At the r²SCAN+rVV10 level, vanadium dioxyfluoride (VO2F) (#14) shows a bulk modulus B of 20 GPa.
According to r²SCAN+rVV10, InBAs2 (#122) has a bulk modulus B of 91 GPa.
At the r²SCAN+rVV10 level, MgZnSbN3 (#36) shows a bulk modulus B of 138 GPa.
According to PBEsol, TlBiMoO5 (#2) has a bulk modulus B of 22 GPa.